Simulation summary

We ran DFT (PBEsol) on a neutral Y vacancy (VY) (site 1 of 2) in Y2Cu2GeSn (space group P3m1, #156) (supercell of 24 atoms) and found that its electronic density of states near the Fermi level (within about 0.4 eV) is 0.387 states/eV per atom.
When Hf2TiTe6 (space group P-31m) is calculated with rev-vdW-DF2, the electronic density of states near the Fermi level (within about 0.4 eV) is 0.455 states/eV per atom and the excess enthalpy over a mechanical mixture of P-3m1 TiTe2 and P-3m1 HfTe2 is 8.931 meV atom⁻¹.
When Cd substituting for Nb in C15 NbCr2 (space group Fd-3m) (1 in 8) is calculated with rev-vdW-DF2, the electronic density of states near the Fermi level (within about 0.4 eV) is 0.930 states/eV per atom.
When Sb incorporated on the Te sublattice (SbTe) (site 2 of 4) in a sheet of TaMoTe4 (1 out of 24) is calculated with HSEsol, the electronic density of states near the Fermi level (within about 0.4 eV) is 0.276 states/eV per atom.
When a neutral Co vacancy (next to 4 Fe, 2 Ni and 6 Pt) in Fe3Co2Pt3Ni4 (space group Pm) (24-atom cell) is calculated with HSE06 hybrid DFT, the electronic density of states near the Fermi level (within about 0.4 eV) is 0.291 states/eV per atom, the spin polarization around the Fermi energy is -27.14 %, the net spin magnetization integrated over the cell is 34.63 Bohr magnetons and the maximum atom-resolved spin moment is 3.554 Bohr magnetons.
We ran DFT (PBEsol) on a neutral Sc vacancy (VSc) in LaScPd6 (space group P4/mmm, #123) (supercell of 32 atoms) and found that its electronic density of states near the Fermi level (within about 0.4 eV) is 0.709 states/eV per atom.
When Ti incorporated on the Ta sublattice (TiTa) (next to 6 Al and 6 Ta) in Ta2Al (space group I4_1/amd, #141) (1 out of 16) is calculated with TM, the electronic density of states near the Fermi level (within about 0.4 eV) is 0.542 states/eV per atom.
We ran r2SCAN+SOC on Mo4GaGeC2 (space group P-6m2) and found that its electronic density of states near the Fermi level (within about 0.4 eV) is 0.548 states/eV per atom.
We ran r2SCAN meta-GGA on Cu8Zn4Al7Ga (space group Fmm2, #42) and found that its electronic density of states near the Fermi level (within about 0.4 eV) is 0.249 states/eV per atom and its excess enthalpy over a mechanical mixture of Pmmn Cu2ZnAl2 and Pmmn Cu2ZnGa2 is -2.388 meV atom⁻¹.
We ran r2SCAN+SOC on a neutral S-on-Sn antisite in Sn2HgS3 (space group I4/mmm) (30-atom cell) and found that its electronic density of states near the Fermi level (within about 0.4 eV) is 0.311 states/eV per atom.
When Ni4Zn3Ge (space group Fmmm) is calculated with OFR2, the electronic density of states near the Fermi level (within about 0.4 eV) is 0.481 states/eV per atom.
We ran HSE06 hybrid DFT on Cu2InSe2S (space group Cc, #9) and found that its electronic density of states near the Fermi level (within about 0.4 eV) is 0.393 states/eV per atom.
When a neutral native Ge interstitial (Ge_i) in GeSi8C (space group Imm2, #44) (supercell of 50 atoms) is calculated with DFT (PBEsol), the electronic density of states near the Fermi level (within about 0.4 eV) is 0.059 states/eV per atom.
When neutral antisite Sc on the Hf sublattice (ScHf) in ScHfPtPd (space group F-43m, #216) (supercell of 32 atoms) is calculated with AM05, the electronic density of states near the Fermi level (within about 0.4 eV) is 0.817 states/eV per atom.
When a neutral La-on-Cu antisite (4-fold site) in CaLa2Cu4Si4 (space group Immm) (33-atom cell) is calculated with DFT-LDA, the electronic density of states near the Fermi level (within about 0.4 eV) is 0.480 states/eV per atom.
We ran DFT (PBEsol) on neutral antisite vanadium on the Se sublattice in V5Se2S2 (space group C2/m, #12) (supercell of 27 atoms) and found that its electronic density of states near the Fermi level (within about 0.4 eV) is 0.703 states/eV per atom.